When polar orthorhombic (Pca21) HfO2 with Mg on 3.12% of the cation sites and compensating vacancies on 1.56% of the O sites ((111)-oriented film, ε = -2% (biaxial), one Hf31MgO63 special quasirandom structure, monodomain, x1 along the long cell axis, x3 along P referenced to fluorite) is calculated with LDA (remark: not checked against measurements), the elastic stiffness constant C11 is 451 GPa, the elastic stiffness constant C22 is 420 GPa, the elastic stiffness constant C33 is 401 GPa, the elastic stiffness constant C23 is 148 GPa, the elastic stiffness constant C13 is 153 GPa and the elastic stiffness constant C12 is 192 GPa.
When polar orthorhombic (Pca21) ZrO2 with Tm on 18.8% of the cation sites and compensating vacancies on 4.69% of the O sites (at zero stress, single quasirandom Zr26Tm6O61 supercell without domain walls, tensor axes: 1 long axis, 3 along P (P = 0 in fluorite)) is calculated with HSE06 (remark: not checked against measurements; the polar phase is strongly distorted), the elastic stiffness constant C11 is 301 GPa, the elastic stiffness constant C22 is 392 GPa, the elastic stiffness constant C33 is 372 GPa, the elastic stiffness constant C23 is 126 GPa, the elastic stiffness constant C13 is 78 GPa and the elastic stiffness constant C12 is 118 GPa.
When Ca,O-codoped wurtzite Al0.75Sc0.25N with 2.08% of the cation sites occupied by Ca and 2.08% of the anion sites by O (zero pressure, one Al35Sc12CaN47O SQS, single-domain state) is calculated with HSE06 (remark: not checked against measurements), the elastic stiffness constant C11 is 322 GPa, the elastic stiffness constant C12 is 146 GPa, the elastic stiffness constant C13 is 129 GPa, the elastic stiffness constant C33 is 239 GPa and the elastic stiffness constant C44 is 103 GPa.
When wurtzite AlN with La on 16.7% of the cation sites (stress-free, one quasi-random Al40La8N48 cell, single domain) is calculated with LDA (remark: not checked against measurements), the elastic stiffness constant C11 is 280 GPa, the elastic stiffness constant C12 is 137 GPa, the elastic stiffness constant C13 is 110 GPa, the elastic stiffness constant C33 is 299 GPa and the elastic stiffness constant C44 is 75 GPa.
When wurtzite AlN co-doped with Be (16.7% of cation sites) and Sn (16.7% of cation sites) (zero pressure, one Al32Be8Sn8N48 SQS, single-domain state) is calculated with LDA (remark: not checked against measurements), the elastic stiffness constant C11 is 352 GPa, the elastic stiffness constant C12 is 130 GPa, the elastic stiffness constant C13 is 108 GPa, the elastic stiffness constant C33 is 340 GPa and the elastic stiffness constant C44 is 99 GPa.
When wurtzite GaN co-doped with Mg (16.7% of cation sites) and Zr (16.7% of cation sites) ((0001) film, biaxial strain ε = +2%, one Ga32Mg8Zr8N48 quasirandom cell, no domain walls) is calculated with LDA (remark: not checked against measurements), the elastic stiffness constant C11 is 264 GPa, the elastic stiffness constant C12 is 119 GPa, the elastic stiffness constant C13 is 109 GPa, the elastic stiffness constant C33 is 200 GPa and the elastic stiffness constant C44 is 83 GPa.
When polar orthorhombic (Pca21) HfO2 with Ba on 3.12% of the cation sites and compensating vacancies on 1.56% of the O sites ((111)-oriented film, ε = +3% (biaxial), one Hf31BaO63 special quasirandom structure, monodomain, x1 along the long cell axis, x3 along P referenced to fluorite) is calculated with PBEsol (remark: not checked against measurements), the elastic stiffness constant C11 is 160 GPa, the elastic stiffness constant C22 is 320 GPa, the elastic stiffness constant C33 is 319 GPa, the elastic stiffness constant C23 is 81 GPa, the elastic stiffness constant C13 is 17 GPa and the elastic stiffness constant C12 is 45 GPa.
When AlN (wurtzite), La content 8.33% of cation sites ((0001) film, biaxial strain ε = +3%, one Al44La4N48 quasirandom cell, no domain walls) is calculated with LDA (remark: not checked against measurements), the elastic stiffness constant C11 is 288 GPa, the elastic stiffness constant C12 is 104 GPa, the elastic stiffness constant C13 is 109 GPa, the elastic stiffness constant C33 is 250 GPa and the elastic stiffness constant C44 is 103 GPa.
When polar orthorhombic (Pca21) HfO2 with Nd on 6.25% of the cation sites and compensating vacancies on 1.56% of the O sites ((001)-oriented film, ε = +2% (biaxial), one Hf30Nd2O63 special quasirandom structure, monodomain, x1 along the long cell axis, x3 along P referenced to fluorite) is calculated with r²SCAN (remark: not checked against measurements), the elastic stiffness constant C11 is 166 GPa, the elastic stiffness constant C22 is 345 GPa, the elastic stiffness constant C33 is 339 GPa, the elastic stiffness constant C23 is 99 GPa, the elastic stiffness constant C13 is 41 GPa and the elastic stiffness constant C12 is 45 GPa.
When AlN (wurtzite), B content 4.17% of cation sites (zero pressure, one Al46B2N48 SQS, single-domain state) is calculated with r2SCAN+rVV10 (remark: not checked against measurements), the elastic stiffness constant C11 is 415 GPa, the elastic stiffness constant C12 is 142 GPa, the elastic stiffness constant C13 is 110 GPa, the elastic stiffness constant C33 is 392 GPa and the elastic stiffness constant C44 is 125 GPa.
When wurtzite GaN ((0001) film at -3% biaxial strain, single domain) is calculated with r²SCAN (remark: not checked against measurements), the elastic stiffness constant C11 is 414 GPa, the elastic stiffness constant C12 is 180 GPa, the elastic stiffness constant C13 is 109 GPa, the elastic stiffness constant C33 is 467 GPa and the elastic stiffness constant C44 is 91 GPa.
We ran LDA on wurtzite GaN co-doped with Mg (33.3% of cation sites) and Ta (16.7% of cation sites) (zero pressure, one Ga24Mg16Ta8N48 SQS, single-domain state) (remark: not checked against measurements) and found that its elastic stiffness constant C11 is 260 GPa, its elastic stiffness constant C12 is 124 GPa, its elastic stiffness constant C13 is 105 GPa, its elastic stiffness constant C33 is 191 GPa and its elastic stiffness constant C44 is 72 GPa.